Crystal; Space group; Case; Method; Remark; Result
aqueous conversion of [AsO2(HPO4)(OH)]²⁻ (tetrahedral, singlet, ligand bound by 1 phosphoryl O, protonated at phosphoryl O) to [AsO(HPO4)(OH)3]²⁻ (trigonal bipyramidal, singlet, ligand bound by 1 phosphoryl O, protonated at phosphoryl O); -; "balanced by liquid water; ligand, in any protonation state: phosphate"; r²SCAN-D4/SMD//B3LYP-D4 with no outer waters; not checked against measurements; standard free energy change ΔG° at 25 °C 17.6 kJ mol⁻¹
first transition state in the aqueous cleavage of the Al-N bond of Al(OH)2(H2O)-NHAl(OH)2(H2O) (a cluster model of AlN) by H2O2 (keeping its O-O bond); -; "3 further explicit waters, etchant at 1 mol/L, a path on which the metal first binds the new group; at this point: Al-O forms and 2 H transfers"; ωB97M-V/SMD//B3LYP-D4; -; "Al(central)–N(leaving) Wiberg index 0.46; intrinsic atomic orbital (IAO) charge on the Al center 1.44 e; net atomic charge of the leaving N from IAO population analysis -1.03 e; Wiberg bond order (WBO) of the forming aluminum–oxygen bond 0.33"
amorphous InGaZnO_x (In/Ga/Zn molar ratio 5/1/6); -; "O atom (bonded to 1 In and 3 Zn; 3.37 Å from the defect) at an O vacancy holding one H (charge -1; as H on metal; the missing O was bonded to 3 In and 1 Zn; nearest metals Zn at 1.7 Å, In at 1.9 Å, In at 2.7 Å, Zn at 3.1 Å and In at 3.2 Å)"; HSE06 on r²SCAN geometries; "such values missed their lab check; a learned potential made the glass; metals trap two of the electrons, and in HSE06 such forms are almost never as stable as charge +1"; electric quadrupole coupling constant C_Q of the O-17 nucleus -1.89 MHz
indium zinc oxide (amorphous, 5 In per 1 Zn); -; O atom (bonded to 3 In and 1 Zn at 2.14 to 2.25 Å), pristine structure from quench run 6; r²SCAN; "such values missed their lab check; a learned potential made the glass"; "electric quadrupole coupling constant C_Q of the O-17 nucleus 2.24 MHz; quadrupolar asymmetry parameter ηQ 0.76"
inward diffusion of Cl at the Sc-terminated ScSi(010) surface; -; axes c < a < b, 1.7 Cl atoms/nm², from its most stable site on the surface to that 2.15 to 4.3 Å deep; rev-vdW-DF2 + harmonic transition-state theory; "not checked against measurements; the saddle leads to a state with a displaced host atom"; "log₁₀(k/s⁻¹) at 200 °C -48.9; log₁₀(k/s⁻¹) at 300 °C -38.2; log₁₀(k/s⁻¹) at 400 °C -30.8"
β-Si3N4; P63/m; B on Si's site next to Mg on Si's site, charge 0, spin 1/2, about C1 symmetry, nucleus: Si with 4 N at 1.70 to 1.85 Å, 1.85 Å from the atom with the most spin; r²SCAN on HSE06 geometries; the isotropic part lacks core polarization; "isotropic part of the ²⁹Si hyperfine tensor 22.9 MHz; axial component b of the ²⁹Si hyperfine tensor (A∥ = a + 2b) 0.77 MHz"
heavily doped GaP (F-43m) with 1.56% substitution of P by Ge ([Ge] = 3.9×10²⁰ cm⁻³); -; periodically repeated neutral dopants, lattice constants fixed at the undoped r2SCAN values, no SOC; TASK on r²SCAN geometries; not checked against measurements; "spectral weight of the band crossing EF after unfolding 68 %; Ge-derived fraction of the band at the Fermi level EF 11 %; projected weight of the undoped band on the atom to be replaced, at the Fermi surface 1.2 %"
H-passivated Si(110) (initially one H per top-layer Si) with HCl added at a coverage of 1.6 nm⁻²; -; recoil ejection of Cl from the surface, kick along the outward normal to the Cl atom, which has 1 Cl-Si bond to the surface and is outermost, 1.25 nm² cell at 0 K, one trajectory after a recoil of 4.276 eV, the departing fragment being the kicked atoms with any ligands that hung on them, less any that have broken away; r²SCAN molecular dynamics; -; spin moment integrated in the departing fragment's atomic spheres at 221.21 fs 0.07 μ_B
beta-Ga2O3; C2/m; Zr_Ga–N_O center, 0 charge state, on the oxygen site coordinated by 4 Ga at 1.87 to 2.07 Å and the gallium site coordinated by 6 O at 1.94 to 2.07 Å; r²SCAN; -; "Bader charge of one O atom 2.2 Å from the defect center -1.31 e; Bader charge of one O atom 2.3 Å from the defect center -1.34 e; Bader charge of one Ga atom 2.3 Å from the defect center 1.95 e; Bader charge of one O atom 2.4 Å from the defect center -1.32 e; Bader charge of one Ga atom 2.4 Å from the defect center 1.94 e; Bader charge of one O atom 2.5 Å from the defect center -1.34 e"
reaction 2 Co(iPr-dad)2(g) + SiHCl3(g) → Co2Si(s) + 21/2 C2H4(g) + 8 HCN(g) + 3 CH4(g) + 3 HCl(g); -; iPr-dad: 1,4-diisopropyl-1,4-diazabutadiene; ωB97M(2) with measured sublimation enthalpies and rev-vdW-DF2's formation energy of the solid; the same calculation in ωB97M-V missed its lab check; reaction enthalpy at 298 K 15.98 eV
Ni2Al3; P-3m1; free-standing 0.66 nm diameter [2-1-10] nanowire, 10 atoms per repeat, as Al6Ni4; RPBE on rescaled r²SCAN geometries; -; N(EF) 0.781 states/(eV atom)
intermediate of the gas-phase ligand exchange Mo(CH2CHCH2)Cp(CO)2 + SiH3N(CH3)2 → Mo(N(CH3)2)Cp(CO)2 + SiH3CH2CHCH2; -; singlet state, off-pathway, with both old and new bonds present; ωB97X-D3(BJ); -; "r(Si–C) for the bond made in the reaction 1.91 angstrom; Mayer bond order (MBO) of the Si–C bond created during the reaction 0.99"
reaction Si2Cl6* → 2 SiCl3* on Ni/Si-terminated NiSi(111) precovered with 1.9 (EtCp) per nm²; -; periodic surface cell of 1.54 square nanometres; RPBE//rev-vdW-DF2; "a lower path, on which other bonds change too, may exist; no saddle, and the path may rise further; the reactant is unbound in this method, so this means little"; energy barrier of the proposed pathway from the adsorbed reactant 2.15 eV
reaction Ir(chd)* → Ir(cyclo[CH2CHCHCHCHCH])* + H* on Ir(100); -; chd: 1,3-cyclohexadiene; harmonic transition-state theory on optB88-vdW//rev-vdW-DF2; the same calculation in rev-vdW-DF2 missed its lab check on barriers; "lg(k_fwd/s⁻¹) at 200 °C 7.4; lg(k_fwd/s⁻¹) at 300 °C 8.1; lg(k_fwd/s⁻¹) at 400 °C 8.7; log10 of the reverse rate constant in s⁻¹ at 300 °C, per site at unit coverages 4.4"
baddeleyite-type HfO2; -; Cu_i–N_O center, charge -1, spin 1/2, on the O site with 4 Hf at a mean 2.20 Å, about C1 symmetry, nucleus: O with 1 Cu at 1.97 Å and 3 Hf at 2.10 to 2.20 Å, 1.97 Å from the atom with the most spin; r²SCAN on HSE06 geometries; "this charge is never the stable one; in a test radical the isotropic part was over 25% off the all-electron value"; "¹⁷O A_iso -27.9 MHz; A_dip(¹⁷O) (A∥ = A_iso + 2A_dip) -10.9 MHz"
gaseous GaFBr2; -; name: dibromofluorogallium; binary-encounter-Bethe (BEB) theory on G0W0 levels//ωB97X-D3(BJ); not checked against measurements; "Maxwellian electron-impact ionization rate coefficient at Te = 2 eV 2.2e-16 m³/s; Maxwellian electron-impact ionization rate coefficient at Te = 3 eV 2.1e-15 m³/s; Maxwellian electron-impact ionization rate coefficient at Te = 5 eV 1.5e-14 m³/s; Maxwellian electron-impact ionization rate coefficient at Te = 10 eV 8e-14 m³/s"